Calculated properties

MgO (space group Fm-3m), Ga on Mg's site next to Sc on Mg's site, charge +1, spin 1/2, about C2v symmetry, nucleus: Sc with 6 O at 2.09 to 2.12 Å, part of the defect, 3.07 Å from the atom with the most spin
functional: r2SCAN on HSE06 geometries
remark: transition-metal guests' couplings missed their lab check; this charge is never the stable one
⁴⁵Sc isotropic hfc constant: 1.06 MHz
b(⁴⁵Sc) (where A∥ = a + 2b): 0.44 MHz